Computed values

formula & space group & theory & mean distance d_avg of the 5 nearest atoms from the Ga site [angstrom] \\
\hline
Ga2PbSnP2As2 & Cm, No. 8 & DFT (PBEsol) & 2.535 \\
InGaTe3 & Cc & DFT (PBE) & 2.918 \\